Simulation summary

With DFT (r2SCAN), we obtain for an In atom (bonded to 6 O; 3.63 Å from the defect) at an O vacancy holding one H (charge +1; as H on metal; the missing O was bonded to 2 In and 2 Ga; nearest metals Ga at 2.0 Å, In at 2.1 Å, Ga at 2.3 Å, In at 2.7 Å and Ga at 3.3 Å) in amorphous InGaO_x (In/Ga = 3/1) (remark: such values missed their lab check, which had only other elements; a learned potential made the glass) a quadrupole coupling C_Q of ¹¹⁵In of -97 MHz and a field-gradient asymmetry η of 0.69. With HSE06 on r²SCAN geometries, we obtain for an In atom (bonded to 6 O at 2.12 to 2.51 Å) in amorphous In-Ga-Zn-O (In:Ga:Zn = 1:1:4) (quenched structure 2, no defects) (remark: such values missed their lab check, which had only other elements; a learned potential made the glass) a quadrupole coupling C_Q of ¹¹⁵In of 269 MHz. With DFT (r2SCAN), we obtain for an In atom (bonded to 5 O; 2.45 Å from the defect) at interstitial H (charge -1; as a hydroxyl; nearest metals In at 2.4 Å, In at 2.4 Å, In at 2.5 Å, In at 2.9 Å and Ga at 3.0 Å) in amorphous In-Ga-Zn-O (In:Ga:Zn = 4:1:1) (remark: such values missed their lab check, which had only other elements; a learned potential made the glass; metals trap two of the electrons, and in HSE06 such forms are almost never as stable as charge +1; includes a lasting rearrangement of the glass) a quadrupole coupling C_Q of ¹¹⁵In of 264 MHz and a field-gradient asymmetry η of 0.34. With DFT (r2SCAN), we obtain for an In atom (with a share of the trapped electrons; neighbours O at 2.15, 2.23 and 2.29 Å; nearest metal Zn at 2.72 Å; 3.75 Å from the defect) at interstitial H (charge -1; as a hydroxyl; nearest metals Zn at 2.5 Å, In at 2.6 Å, In at 2.7 Å, In at 3.4 Å and In at 3.6 Å) in amorphous In-Ga-Zn-O (In:Ga:Zn = 10:1:1) (remark: such values missed their lab check, which had only other elements; a learned potential made the glass; it may ionize in a larger cell; metals trap two of the electrons, and in HSE06 such forms are almost never as stable as charge +1; includes a lasting rearrangement of the glass) a quadrupole coupling C_Q of ¹¹⁵In of -282 MHz and a field-gradient asymmetry η of 0.43. With r²SCAN with semicore states, we obtain for an In atom (bonded to 5 O at 2.08 to 2.13 Å) in amorphous In-Ga-Zn-O (In:Ga:Zn = 1:1:2) (quenched structure 2, no defects) (remark: such values missed their lab check, which had only other elements; a learned potential made the glass) a quadrupole coupling C_Q of ¹¹⁵In of 327 MHz. With LAK on r²SCAN geometries, we obtain for an In atom (bonded to 5 O and 1 H; to 5 O without the defect; 2.23 Å from the defect) at an O vacancy holding two H (charge 0; as two H on metals; the missing O was bonded to 1 In and 3 Zn; nearest metals Zn at 1.9 Å, Zn at 1.9 Å, In at 2.1 Å, Zn at 2.2 Å and In at 3.6 Å) in amorphous In-Ga-Zn-O (In:Ga:Zn = 5:1:6) (remark: such values missed their lab check, which had only other elements; a learned potential made the glass) a quadrupole coupling C_Q of ¹¹⁵In of 162 MHz. Calculations on an In atom (bonded to 5 O; to 6 O without the defect; 2.54 Å from the defect) at an O vacancy (charge 0; the missing O was bonded to 4 In; nearest metals In at 1.6 Å, In at 1.8 Å, In at 2.2 Å, In at 2.5 Å and In at 3.6 Å) in In₂O₃ in the amorphous state with DFT (r2SCAN) (remark: such values missed their lab check, which had only other elements; a learned potential made the glass) yield a quadrupole coupling C_Q of ¹¹⁵In of 238 MHz and a field-gradient asymmetry η of 0.24. With DFT (r2SCAN), we obtain for an In atom (bonded to 7 O; to 6 O without the defect; 3.94 Å from the defect) at an O vacancy (charge 0; the missing O was bonded to 3 In and 1 Ga; nearest metals Ga at 1.7 Å, In at 2.0 Å, In at 2.5 Å, In at 2.7 Å and In at 3.2 Å) in amorphous In-Ga oxide (In:Ga = 1:1) (remark: such values missed their lab check, which had only other elements; a learned potential made the glass; it may ionize in a larger cell) a quadrupole coupling C_Q of ¹¹⁵In of -208 MHz and a field-gradient asymmetry η of 0.62. Calculations on an In atom (bonded to 5 O; 2.63 Å from the defect) at interstitial H (charge +1; as a hydroxyl; nearest metals In at 2.6 Å, In at 2.6 Å, In at 2.7 Å, Ga at 2.8 Å and In at 3.0 Å) in amorphous In-Ga-Zn-O (In:Ga:Zn = 4:2:3) with HSE06 on r²SCAN geometries (remark: such values missed their lab check, which had only other elements; a learned potential made the glass; the sign means little, as η is near 1) yield a quadrupole coupling C_Q of ¹¹⁵In of 248 MHz. With LAK on r²SCAN geometries, we obtain for an In atom (with a share of the trapped electrons; neighbours O at 2.08, 2.13, 2.19, 2.29 and 2.42 Å; nearest metal In at 3.03 Å; 2.13 Å from the defect) at an O vacancy (charge 0; the missing O was bonded to 4 In; nearest metals In at 1.9 Å, In at 2.1 Å, In at 2.2 Å, In at 2.6 Å and In at 3.6 Å) in amorphous In-Ga oxide (In:Ga = 2:1) (remark: such values missed their lab check, which had only other elements; a learned potential made the glass; it may ionize in a larger cell) a quadrupole coupling C_Q of ¹¹⁵In of -186 MHz and a field-gradient asymmetry η of 0.65. Calculations on an In atom (with a share of the trapped electrons; neighbours O at 2.08, 2.13 and 2.15 Å; nearest metal Ga at 2.66 Å; 4.68 Å from the defect) at interstitial H (charge -1; as a hydroxyl; nearest metals Zn at 2.4 Å, Zn at 2.4 Å, Zn at 2.5 Å, In at 2.7 Å and Ga at 2.8 Å) in InGaZnO₄ in the amorphous state with HSE06 on r²SCAN geometries (remark: such values missed their lab check, which had only other elements; a learned potential made the glass; metals trap two of the electrons, and in HSE06 such forms are almost never as stable as charge +1; includes a lasting rearrangement of the glass; the sign means little, as η is near 1) yield a quadrupole coupling C_Q of ¹¹⁵In of -351 MHz and a field-gradient asymmetry η of 0.99. Calculations on an In atom (bonded to 6 O; 3.49 Å from the defect) at interstitial H (charge +1; as a hydroxyl; nearest metals Zn at 2.4 Å, Ga at 2.5 Å, In at 2.7 Å, Zn at 2.8 Å and Ga at 3.1 Å) in amorphous In-Ga-Zn-O (In:Ga:Zn = 2:1:1) with LAK on r²SCAN geometries (remark: such values missed their lab check, which had only other elements; a learned potential made the glass) yield a quadrupole coupling C_Q of ¹¹⁵In of 236 MHz. Calculations on an In atom (bonded to 5 O; 3.33 Å from the defect) at interstitial H (charge -1; as H on metal; nearest metals In at 1.8 Å, Zn at 1.9 Å, Ga at 2.7 Å, In at 2.9 Å and In at 3.3 Å) in amorphous In-Ga-Zn oxide (In:Ga:Zn = 3:1:1) with HSE06 on r²SCAN geometries (remark: such values missed their lab check, which had only other elements; a learned potential made the glass; usually not the lowest form at this charge) yield a quadrupole coupling C_Q of ¹¹⁵In of -113 MHz. With LAK on r²SCAN geometries, we obtain for an In atom (bonded to 5 O; 2.44 Å from the defect) at interstitial H (charge -1; as a hydroxyl; nearest metals Ga at 2.3 Å, In at 2.4 Å, In at 2.4 Å, Zn at 2.5 Å and Ga at 2.5 Å) in amorphous In-Ga-Zn oxide (In:Ga:Zn = 2:2:1) (remark: such values missed their lab check, which had only other elements; a learned potential made the glass; it may ionize in a larger cell; metals trap two of the electrons, and in HSE06 such forms are almost never as stable as charge +1; the sign means little, as η is near 1) a quadrupole coupling C_Q of ¹¹⁵In of 152 MHz. With DFT (r2SCAN), we obtain for an In atom (bonded to 5 O at 2.07 to 2.31 Å) in amorphous InZnO_x (In/Zn = 2/1) (quenched structure 1, no defects) (remark: such values missed their lab check, which had only other elements; a learned potential made the glass) a quadrupole coupling C_Q of ¹¹⁵In of 378 MHz and a field-gradient asymmetry η of 0.67. With DFT (r2SCAN), we obtain for an In atom (bonded to 6 O at 2.14 to 2.32 Å) in amorphous InZnO_x (In/Zn = 1/1) (quenched structure 4, no defects) (remark: such values missed their lab check, which had only other elements; a learned potential made the glass) a quadrupole coupling C_Q of ¹¹⁵In of -100 MHz and a field-gradient asymmetry η of 0.78. With LAK on r²SCAN geometries, we obtain for an In atom (bonded to 5 O; to 6 O without the defect; 2.70 Å from the defect) at an O vacancy (charge +2; the missing O was bonded to 3 In and 1 Zn; nearest metals Zn at 2.5 Å, In at 2.6 Å, In at 2.7 Å, In at 2.7 Å and In at 3.0 Å) in amorphous InZnO_x (In/Zn = 5/1) (remark: such values missed their lab check, which had only other elements; a learned potential made the glass) a quadrupole coupling C_Q of ¹¹⁵In of -206 MHz. Calculations on an In atom (bonded to 5 O at 2.09 to 2.31 Å) in amorphous In-Ga-Zn-O (In:Ga:Zn = 2:1:2) (quenched structure 4, no defects) with r²SCAN with semicore states (remark: such values missed their lab check, which had only other elements; a learned potential made the glass) yield a quadrupole coupling C_Q of ¹¹⁵In of 194 MHz. Calculations on an In atom (bonded to 5 O; 2.91 Å from the defect) at interstitial H (charge +1; as a hydroxyl; nearest metals Zn at 2.3 Å, Zn at 2.4 Å, Zn at 2.4 Å, Zn at 2.5 Å and Zn at 2.9 Å) in amorphous InZnO_x (In/Zn = 1/5) with DFT (r2SCAN) (remark: such values missed their lab check, which had only other elements; a learned potential made the glass; includes a lasting rearrangement of the glass; the sign means little, as η is near 1) yield a quadrupole coupling C_Q of ¹¹⁵In of -75 MHz and a field-gradient asymmetry η of 0.95. Calculations on an In atom (with a share of the trapped electrons; neighbours O at 2.15, 2.22, 2.26, 2.27 and 2.30 Å; nearest metal In at 2.81 Å; 2.7 Å from the defect) at interstitial H (charge -1; as a hydroxyl; nearest metals Zn at 2.3 Å, Ga at 2.5 Å, In at 2.7 Å, In at 2.7 Å and In at 2.7 Å) in amorphous In-Ga-Zn-O (In:Ga:Zn = 3:2:1) with HSE06 on r²SCAN geometries (remark: such values missed their lab check, which had only other elements; a learned potential made the glass; it may ionize in a larger cell; metals trap two of the electrons, and in HSE06 such forms are almost never as stable as charge +1; includes a lasting rearrangement of the glass) yield a quadrupole coupling C_Q of ¹¹⁵In of 178 MHz and a field-gradient asymmetry η of 0.49. With HSE06 on r²SCAN geometries, we obtain for an In atom (bonded to 5 O; to 6 O without the defect; 2.21 Å from the defect) at an O vacancy (charge 0; the missing O was bonded to 1 In and 3 Zn; nearest metals Zn at 1.7 Å, Zn at 1.9 Å, In at 2.2 Å, Zn at 2.4 Å and Zn at 3.1 Å) in amorphous InZnO_x (In/Zn = 1/3) (remark: such values missed their lab check, which had only other elements; a learned potential made the glass; it may ionize in a larger cell) a quadrupole coupling C_Q of ¹¹⁵In of 225 MHz. With HSE06 on r²SCAN geometries, we obtain for an In atom (with a share of the trapped electrons; neighbours O at 2.10, 2.12, 2.16 and 2.35 Å; nearest metal Ga at 2.74 Å; 1.77 Å from the defect) at an O vacancy holding one H (charge -1; as H on metal; the missing O was bonded to 1 In and 2 Ga; nearest metals Ga at 1.7 Å, In at 1.8 Å, Ga at 2.3 Å, Ga at 3.2 Å and Ga at 3.3 Å) in amorphous In-Ga-Zn-O (In:Ga:Zn = 1:4:1) (remark: such values missed their lab check, which had only other elements; a learned potential made the glass; metals trap two of the electrons, and in HSE06 such forms are almost never as stable as charge +1) a quadrupole coupling C_Q of ¹¹⁵In of -154 MHz and a field-gradient asymmetry η of 0.57. With LAK on r²SCAN geometries, we obtain for an In atom (bonded to 4 O and 1 H; to 5 O without the defect; 1.87 Å from the defect) at an O vacancy holding one H (charge -1; as H on metal; the missing O was bonded to 4 In; nearest metals In at 1.9 Å, In at 2.0 Å, In at 2.3 Å, In at 2.3 Å and Ga at 3.5 Å) in amorphous In-Ga-Zn oxide (In:Ga:Zn = 3:1:2) (remark: such values missed their lab check, which had only other elements; a learned potential made the glass; metals trap two of the electrons, and in HSE06 such forms are almost never as stable as charge +1) a quadrupole coupling C_Q of ¹¹⁵In of -87 MHz. Calculations on an In atom (bonded to 6 O; 2.70 Å from the defect) at interstitial H (charge +1; as a hydroxyl; nearest metals Zn at 2.3 Å, In at 2.6 Å, In at 2.7 Å, In at 2.7 Å and Zn at 3.0 Å) in amorphous In-Ga-Zn-O (In:Ga:Zn = 5:1:3) with LAK on r²SCAN geometries (remark: such values missed their lab check, which had only other elements; a learned potential made the glass) yield a quadrupole coupling C_Q of ¹¹⁵In of -108 MHz.